Calculated properties

Calculations on polar orthorhombic Hf₀.₅Zr₀.₅O₂ (space group 29) with a cation-site Ce fraction of 6.25% (biaxially strained (+2%) (001) film, single Hf₁₅Zr₁₅Ce₂O₆₄ SQS, coherent polarization reversal by exchange of the polar and nonpolar spacer layers) with r2SCAN+rVV10 yield a volume per cation site (at the transition state) of 35.17 Å³ and a computed band gap (at the transition state) of 2.34 eV. Calculations on Nd-doped antipolar orthorhombic Pbca ZrO₂ with 12.5% Nd on the cation sites and 3.12% charge-compensating O vacancies on the O sites (stress-free, Zr₂₈Nd₄O₆₂ SQS supercell, one configuration) with r2SCAN+rVV10 yield a volume per cation site of 34.80 Å³.